Compound; Space group; Case; Theory; Remark; Result
PtAg₂(101̄1) surface; P3̄m1; film thickness 6.9 Å; HISS; -; calculated band gap 0.0 eV
Ti₆CoCu; I4/mmm; -; r2SCAN; -; density of states within about 0.2 eV of the Fermi level 0.928 states/eV per atom
TaNbSi; Fmmm; Zr substituting for Ta, 1 in 12; HSE06; -; density of states within about 0.4 eV of the Fermi level 0.466 states/eV per atom
Ba₂FeTaO₆; Fm3̄m; substitutional Sn on the Fe site (Sn_Fe), 1 of 4 replaced; r2SCAN+rVV10; "not the ground state; doubtful: the run may have ended in a false, metastable or unconverged electronic or spin state"; substitution energy -0.2 eV